DFT results

Compound & Space group & System & Functional & Remark & Result \\
\hline
monoclinic hafnium oxide & - & Hf$_\text{i}$, charge +3, spin 1/2, about C1 symmetry, nucleus: O with 4 Hf at 2.04 to 2.22 Å, 2.04 Å from the atom with the most spin & PBEsol on HSE06 geometries & - & a$_{iso}$(¹⁷O) 0.56 MHz; b(¹⁷O) in A∥ = a + 2b -4.05 MHz; Voronoi spin population of the atom 0.037 electrons \\
sapphire (alumina) & - & H$_\text{i}$-O$_\text{i}$ associate, charge 0, spin 1/2, about C1 symmetry, nucleus: O with 4 Al at 1.84 to 2.00 Å, 2.18 Å from the atom with the most spin & r2SCAN on HSE06 geometries & this charge is never the stable one; in a test radical the isotropic part was over 25% off the all-electron value & a$_{iso}$(¹⁷O) -30.1 MHz; b(¹⁷O) in A∥ = a + 2b -9.04 MHz \\
IGZO (InGaZnO$_{4}$) & P2/m & Al$_\text{Ga}$-O$_\text{i}$ associate, Ga and Zn ordered in rows, charge +1, spin 1/2, about Cs symmetry, nucleus: O with 1 O at 1.31 Å, 1 Al at 1.95 Å and 1 In at 2.36 Å, part of the defect and with the most spin & PBEsol on HSE06 geometries & - & a$_{iso}$(¹⁷O) -16.7 MHz; b(¹⁷O) in A∥ = a + 2b -67.3 MHz; Voronoi spin population of the atom 0.399 electrons \\
low quartz (silica) & - & V$_\text{O}$, charge +1, spin 1/2, about C1 symmetry, nucleus: O with 2 Si at 1.61 to 1.62 Å, 1.62 Å from the atom with the most spin, the highest in isotropic coupling's size of 3 such & PBEsol on HSE06 geometries & this charge is never the stable one & a$_{iso}$(¹⁷O) -97.4 MHz; b(¹⁷O) in A∥ = a + 2b -8.21 MHz; electric quadrupole interaction constant eQV_zz/h of O-17 -5.13 MHz; Voronoi spin population of the atom 0.063 electrons \\